{"formula": "carbon substituted for silicon near the interface of SiO2 with the (11-20) face of 4H-SiC", "case": "0.9 Å on the 4H-SiC side of interface 1", "xc": "r2SCAN", "remark": "one site in one model; the same calculation in HSE06 missed its lab check", "E_t − E_v (0/-1), 4H-SiC [eV]": 2.48}
{"formula": "near-interfacial C_i defect in the Al2O3-on-4H-SiC(0001) structure", "case": "3.1 Å deep in amorphous Al2O3, counted from interface 1 (Si face (0001) of 4H-SiC), coordinated by 1 Al and 2 O at charge +2, by 4 Al at charge -4", "xc": "TASK", "remark": "one site in one model; a metastable level in HSE06; includes a wider rearrangement of the stack; its depth differs with its charge; the same calculation in HSE06 missed its lab check", "E_t − E_v (-1/-2), 4H-SiC [eV]": 1.57}